Simulation summary

crystal & system & theory & remark & result \\
\hline
amorphous oxide of In and Ga in the atomic ratio 1:2 & Ga atom (bonded to 4 O at 1.83 to 1.87 Å) (the lower in coupling of 2 such), quenched, defect-free, sample ID 7 & r2SCAN with semicore states & such values missed their lab check; a learned potential made the glass & quadrupole coupling C_Q of ⁷¹Ga 11.4 MHz \\
non-crystalline In–Ga–Zn oxide with [In]:[Ga]:[Zn] = 1:2:1 & Ga atom (bonded to 5 O; 3.12 Å from the defect) at interstitial H (charge +1; as a hydroxyl; nearest metals Ga at 2.4 Å, Ga at 2.4 Å, Zn at 2.6 Å, Zn at 2.7 Å and In at 2.8 Å) & LAK on r2SCAN geometries & such values missed their lab check; a learned potential made the glass; the sign means little, as η is near 1 & quadrupole coupling C_Q of ⁷¹Ga 9.1 MHz \\
amorphous Ga-Zn oxide (Ga:Zn = 2:1) & Ga atom (bonded to 5 O at 1.86 to 2.10 Å), defect-free, quenched sample 3 & r2SCAN with semicore states & such values missed their lab check; a learned potential made the glass & quadrupole coupling C_Q of ⁷¹Ga 18.3 MHz \\
non-crystalline In–Ga–Zn oxide with [In]:[Ga]:[Zn] = 3:2:1 & Ga atom (bonded to 4 O at 1.83 to 1.90 Å), quenched, defect-free, sample ID 3 & r2SCAN with semicore states & such values missed their lab check; a learned potential made the glass & quadrupole coupling C_Q of ⁷¹Ga -19.7 MHz \\
amorphous oxide of In and Ga in the atomic ratio 1:5 & Ga atom (bonded to 4 O; 3.36 Å from the defect) at an O vacancy (charge +2; the missing O was bonded to 3 Ga; nearest metals Ga at 2.0 Å, Ga at 2.0 Å, Ga at 2.3 Å, Ga at 2.8 Å and Ga at 3.0 Å) & LAK on r2SCAN geometries & such values missed their lab check; a learned potential made the glass & quadrupole coupling C_Q of ⁷¹Ga -15.7 MHz \\
amorphous oxide of Ga and Zn in the atomic ratio 5:1 & Ga atom (neighbours O at 1.82, 1.86, 1.88 and 1.92 Å; nearest metal Zn at 2.94 Å; 3.13 Å from the defect) at interstitial H (charge +1; as a hydroxyl; nearest metals Ga at 2.4 Å, Zn at 2.6 Å, Ga at 2.6 Å, Zn at 3.1 Å and Ga at 3.1 Å) & HSE06 on r2SCAN geometries & such values missed their lab check; a learned potential made the glass; includes a lasting rearrangement of the glass & quadrupole coupling C_Q of ⁷¹Ga -14.3 MHz; field-gradient asymmetry η 0.80 \\
non-crystalline In–Ga–Zn oxide with [In]:[Ga]:[Zn] = 1:4:1 & Ga atom (bonded to 4 O; 3.73 Å from the defect) at an O vacancy (charge +2; the missing O was bonded to 1 In, 2 Ga and 1 Zn; nearest metals Ga at 1.9 Å, Zn at 2.2 Å, In at 2.3 Å, Ga at 2.4 Å and Ga at 3.5 Å) & LAK on r2SCAN geometries & such values missed their lab check; a learned potential made the glass; includes a lasting rearrangement of the glass & quadrupole coupling C_Q of ⁷¹Ga -19.1 MHz \\
amorphous oxide of In and Ga in the atomic ratio 1:1 & Ga atom (bonded to 4 O; 2.99 Å from the defect) at interstitial H (charge -1; as H on metal; nearest metals In at 1.8 Å, In at 2.2 Å, In at 2.5 Å, Ga at 3.0 Å and Ga at 3.2 Å) & r2SCAN & such values missed their lab check; a learned potential made the glass; usually not the lowest form at this charge & quadrupole coupling C_Q of ⁷¹Ga -10.6 MHz; field-gradient asymmetry η 0.76 \\
a-Ga$_{2}$O$_{3}$ & Ga atom (bonded to 4 O; 2.73 Å from the defect) at interstitial H (charge -1; as a hydroxyl; nearest metals Ga at 2.4 Å, Ga at 2.5 Å, Ga at 2.7 Å, Ga at 2.7 Å and Ga at 2.8 Å) & LAK on r2SCAN geometries & such values missed their lab check; a learned potential made the glass; metals trap two of the electrons & quadrupole coupling C_Q of ⁷¹Ga 24.6 MHz \\
amorphous In-Ga oxide (In:Ga = 2:1) & Ga atom (bonded to 5 O at 1.84 to 2.08 Å), defect-free, quenched sample 6 & r2SCAN with semicore states & such values missed their lab check; a learned potential made the glass & quadrupole coupling C_Q of ⁷¹Ga 10.7 MHz \\
amorphous Ga-Zn oxide (Ga:Zn = 1:1) & Ga atom (bonded to 4 O; 3.83 Å from the defect) at an O vacancy (charge +2; the missing O was bonded to 1 Ga and 3 Zn; nearest metals Ga at 2.2 Å, Zn at 2.7 Å, Zn at 2.8 Å, Zn at 2.8 Å and Zn at 3.1 Å) & r2SCAN & such values missed their lab check; a learned potential made the glass; includes a lasting rearrangement of the glass & quadrupole coupling C_Q of ⁷¹Ga 18.6 MHz; field-gradient asymmetry η 0.14 \\
non-crystalline In–Ga–Zn oxide with [In]:[Ga]:[Zn] = 1:3:2 & Ga atom (bonded to 6 O; to 5 O without the defect; 2.44 Å from the defect) at interstitial H (charge -1; as a hydroxyl; nearest metals Zn at 2.4 Å, Ga at 2.4 Å, In at 2.7 Å, Zn at 2.8 Å and Zn at 2.8 Å) & HSE06 on r2SCAN geometries & such values missed their lab check; a learned potential made the glass; metals trap two of the electrons, and in HSE06 such forms are almost never as stable as charge +1; the sign means little, as η is near 1 & quadrupole coupling C_Q of ⁷¹Ga 15.9 MHz \\
non-crystalline In–Ga–Zn oxide with [In]:[Ga]:[Zn] = 2:3:1 & Ga atom (bonded to 4 O; 3.60 Å from the defect) at an O vacancy (charge 0; the missing O was bonded to 3 In; nearest metals In at 1.4 Å, In at 2.1 Å, In at 2.2 Å, Ga at 3.1 Å and Zn at 3.3 Å) & LAK on r2SCAN geometries & such values missed their lab check; a learned potential made the glass & quadrupole coupling C_Q of ⁷¹Ga -13.7 MHz \\
amorphous In-Ga-Zn oxide (In:Ga:Zn = 1:3:6) & Ga atom (bonded to 5 O; to 4 O without the defect; 2.35 Å from the defect) at an O vacancy (charge +2; the missing O was bonded to 1 Ga and 3 Zn; nearest metals Zn at 1.7 Å, Ga at 2.3 Å, Ga at 2.6 Å, Zn at 2.8 Å and Zn at 2.8 Å) & LAK on r2SCAN geometries & such values missed their lab check; a learned potential made the glass; includes a lasting rearrangement of the glass & quadrupole coupling C_Q of ⁷¹Ga 33.0 MHz \\